| Crystal | Space group | Case | Method | Computed E_gap [eV] | experiment |
|---|---|---|---|---|---|
| In₃GaO₆ | R3 | (0001) biaxial strain, ε = -1.5% | HSE06@PBE | 3.11 | - |
| TaSSe | P-6m2 | - | rev-vdW-DF2 | 0.00 | TaSSe (1T, P-3m1): band gap = 0 eV (a metal, no gap) |
| TiTaGe₂ | Pmm2 | (100) biaxial strain, ε = -2% | GGA-PBEsol | 0.00 | - |
| Ga₄P₂AsSb | R3m | - | r2SCAN0 | 1.01 | - |
| wurtzite GaN | P6₃mc | - | SCAN | 2.43 | band gap = 3.4 eV (2H) |
| PbWS2Se2 | P2/m | +1.6% uniaxial strain along [001] | LDA | 0.00 | - |
| YNb | P-6m2 | - | r²SCAN | 0.00 | - |
| Al₂BN₃ | P6₃mc | - | HSE06@PBE | 5.63 | - |